Formula & Space group & Case & Theory & Remark & Surface energy σ [J/m2] \\
\hline
(11$\bar{2}$0) hexagonal GaPtTi surface & P6$_3$/mmc, #194 & 8.7 Å thick film & HSEsol & doubtful: it includes the strain energy of another functional's geometry & 2.19 \\
tetragonal vanadium monoxide (VO) & P4/nmm, #129 & (100) slab, 9.8 Å thick film & r2SCAN-L & doubtful: it includes the strain energy of another functional's geometry & 0.68 \\